When COS adsorbed on α-quartz SiO2(0001) with 9.7 geminal silanols per nm² (coverage 0.70 per nm², intact) is calculated with HSE06-D3//r²SCAN+rVV10 (remark: the same calculation in r2SCAN+rVV10 missed its lab check), the adsorption energy (negative if bound) is -0.23 eV.
When Zr(NEtMe)4 adsorbed on Si(111), with one H on each top Si atom (molecularly adsorbed at 0.65 per nm²) is calculated with HSE06-D3//r²SCAN+rVV10 (remark: not checked against measurements), the adsorption energy (negative if bound) is -0.85 eV.
When SnCl4 adsorbed on amorphous Al2O3 with 7.2 OH per nm² (coverage 0.90 per nm², intact) is calculated with ωB97M-V//r²SCAN+rVV10 (remark: not checked against measurements; one small patch, and a learned potential made the glass; the surface is metastable, as it has a lower form), the adsorption energy (negative if bound) is -1.64 eV.
When aniline adsorbed on hydroxylated monoclinic HfO2(-111), with 2.3 terminal OH, 2.3 bridging OH and 2.3 H2O per nm² (molecularly adsorbed at 0.76 per nm²) is calculated with RPA+rSE@PBEsol//r²SCAN+rVV10 (remark: not checked against measurements), the adsorption energy (negative if bound) is -1.33 eV.
We ran optB88-vdW//rev-vdW-DF2 on H2 adsorbed on Ru(0001) precovered with 1.9 dmpd per nm² (1.59 nm² cell, dmpd: 2,4-dimethylpentadienyl) (remark: the same calculation in rev-vdW-DF2 missed its lab check on clean surfaces; an adsorbed state may be short-lived) and found that its adsorption energy (negative if bound) is -0.18 eV.
When NHNH adsorbed on Ir(111) is calculated with r²SCAN+rVV10//rev-vdW-DF2 (remark: the same calculation in rev-vdW-DF2 missed its lab check), the adsorption energy (negative if bound) is -2.40 eV and the formation energy (against NH3(g) and H2(g)) is 1.18 eV.
When cyclo[CH2CH2CH2CH2CH2CH2] adsorbed on Mo(321) is calculated with rev-vdW-DF2 (remark: this method missed its lab check), the adsorption energy (negative if bound) is -0.70 eV and the formation energy (against CH4(g) and H2(g)) is 3.12 eV.
When CO adsorbed on β-Si3N4(0001) with 6.0 NH2 and 6.0 NH per nm² (coverage 0.67 per nm², intact) is calculated with RPBE-D3//r²SCAN+rVV10 (remark: not checked against measurements; at best metastable, as a reacted form is lower in r2SCAN+rVV10), the adsorption energy (negative if bound) is -0.17 eV.